* WNi7 [P-6m2, hexagonal], uniaxial strain ε = +1.5% along [1-100]: PBEsol calculated E_gap 0.00 eV
* Sc3AlO [Pm-3m], -3% biaxial strain in the (111) plane: r2SCAN calculated E_gap 0.00 eV